Simulation summary

Germanium substituting for niobium in K1 La1 Na1 Nb1 O5 (space group P4/nmm) (site fraction 1/4) was studied in CAM-B3LYP, where its calculated widest band gap in the vicinity of the Fermi level equals 3.928 eV, its calculated HOMO-LUMO energy gap ΔE<sub>HL</sub> equals 3.820 eV, its total spin magnetic moment of the cell equals 1 μB and its highest spin moment of any atom equals 0.243 μB.
I substituting for Te (site 3 of 7) in Bi3Sb3Se2Te7 (space group P3m1) (1 in 21) was studied in r2SCAN+D3(BJ), where its unit-cell edge length a equals 4.310 Å, its length of lattice vector c equals 30.64 Å, its average bond length at the dopant site (3 nearest neighbors) equals 3.249 Å and its relative change in volume per atom equals 1.032 %.
Ca1 Zn1 (space group R-3m) was studied in HSE03, where its near-Fermi-level density of states (DOS, window half-width ≈ 0.4 eV) equals 0.646 states/eV per atom.
Within r2SCAN, Al3 Ga2 Li3 Pd1 (space group P-62m) is found to have a unit-cell edge length a of 7.383 Å, a length of lattice vector c of 2.928 Å, a ρ of 4.177 g/cc, a mean nearest-neighbour (NN) spacing of 2.649 Å and a mean separation ⟨d⟩ between palladium and its 11 closest neighbors of 2.690 Å.
Within r2SCAN, silicon substituting for gallium (4-fold site) in Au2 Ga2 Y1 (space group Cmme) (site fraction 1/12) is found to have a near-Fermi-level density of states (DOS, window half-width ≈ 0.4 eV) of 0.392 states/eV per atom.
Within PBEsol, Co3 Ge3 Pd1 Si1(010) surface (space group Cm) (5.4 Å thick) is found to have a work function of 4.82 eV.
Within r2SCAN+rVV10, a neutral Co interstitial in CoAl5 (space group I4/mcm) (24-atom cell, Al-rich) is found to have an E<sub>f</sub> of 0.93 eV.
Within rVV10, an isolated sheet of Te2 Ti1 (space group P6<sub>3</sub>mc) (number of layers: 1) is found to have a ΔE<sub>f</sub> of -0.53 eV per atom.